First-principles data

Task: estimate the VASP (PBEsol) result for MoS2, doped with 10^17.85 cm⁻³ P, grown at 1100 °C with anion share 0.75 and 10^0 bar of hydrogen (remark: hydrogen from H2 or its compound with the anion, whichever gives it the lower chemical potential).
Answer: log10 hole carrier concentration (cm-3) 17.52, log10 of the number of compensating elementary charges per cm³ 13.03, log10 concentration at the solubility limit (at./cm³) 18.79 and supersaturation Δμ -0.277 eV

Q: What does our DFT code (r2SCAN) give for InAs with 47% GaAs, doped with 10^16.6 cm⁻³ Be, grown at 850 °C with anion share 1?
A: The log10 hole carrier concentration (cm-3) is 15.52, the acceptor level above the valence band maximum is 0.0173 eV, the log10 concentration at the solubility limit (at./cm³) is 19.60 and the supersaturation Δμ is -0.845 eV.

Q: What does our DFT code (r2SCAN) give for beryllium-doped InP with a dopant concentration of 10^16.5 cm⁻³, grown at 1000 °C and anion share 0.88?
A: The log10 hole carrier concentration (cm-3) is 16.48, the acceptor level above the valence band maximum is 0.0331 eV, the log10 of the number of compensating elementary charges per cm³ is 14.79 and the supersaturation Δμ is -0.466 eV.

Q: What does our DFT code (r2SCAN) give for Si, doped with 10^20.1 cm⁻³ Ga, grown at 650 °C?
A: The log10 hole carrier concentration (cm-3) is 20.10, the acceptor level above the valence band maximum is 0.0398 eV and the supersaturation Δμ is 0.219 eV.